Calculated properties

Within HISS, O interstitial near the amorphous HfO2/amorphous InGaZn4O7 interface (0.5 Å into the amorphous InGaZn4O7 from interface 1, bonded to 1 Ga + 1 Hf + 1 O at charge 0, bonded to 1 Ga + 1 Hf + 2 Zn at charge -2) (remark: one site in one model; shallow levels aren't counted) is found to have an energetically favored charge state with the Fermi level at the top of the valence band of amorphous InGaZn4O7 of 0.00 e and a q(E_F = E_CBM), a-InGaZn4O7 of -2 e.

a near-interface O vacancy with 2 N substituted for 2 O beside it, for amorphous Al2O3 on amorphous InGaZn4O7 (within non-crystalline Al2O3, 0.2 Å from interface no. 1) was studied in r2SCAN (remark: one site in one model; shallow levels aren't counted; includes a wider rearrangement of the stack), where its energetically favored charge state with the Fermi level at the top of the valence band of amorphous InGaZn4O7 equals 3 e and its q(E_F = E_CBM), a-InGaZn4O7 equals 0.00 e.